At the r2SCAN+rVV10 on r2SCAN geometries level, cleavage through a sheet of Te on Cu sites in the (100) plane of cubic Cu (space group Fm$\bar{3}$m, No. 225) (Γ_Te = 3.92 nm⁻² (1 per 4 primitive 2D cells), cell charge q = 0, cleaved between atomic planes spaced by 1.79 Å) (remark: the same calculation in r2SCAN missed its lab check) shows a segregation energy per Te atom from the bulk to the relaxed fracture surface (negative for an embrittler) of -2.75 eV and a relaxed (W$_{sep}$ − W$_{sep}$,pure)/W$_{sep}$,pure of -42.3 %.